Formula, Space group, Theory, Formation energy per atom [eV atom⁻¹]
BiCaK, P4/nmm, optB86b-vdW, -0.8
VLu6Sb2, P-6, DFT (r2SCAN), -0.5
NiK2Cl6, Fm-3m, DFT (PBE), -1.2
PtZrLuLi, F-43m, DFT (r2SCAN), -0.6